Simulation summary

| Crystal | Space group | Theory | B$_{0}$ [GPa] |
|---|---|---|---|
| Ag$_{2}$Au | #71 | PBEsol | 137 |
| NiYSb | #194 | PET-OMat-S (machine-learned potential) | 88 |